crystal; symmetry; system; functional; remark; result
monoclinic Y₂Mn₂CSi₂; C2/m; at 1.5 gigapascals; rMS-RPBEl; -; magnetization M 0.40 Bohr magnetons per atom
CrPdFeNi3; R3m; -; DFT (r2SCAN); not the ground state; volume per atom 12.4 Å3/atom
tetragonal MoAlSb; I4mm; -; PET-OMAD-S (machine-learned potential); without LO-TO splitting; highest phonon wavenumber at q = 0 (without LO–TO splitting) 330 cm^-1
NbVRh4Sn2; Cmmm; -; DFT (r2SCAN); not the ground state; average bond length from Nb to its 12 closest atoms 2.816 Å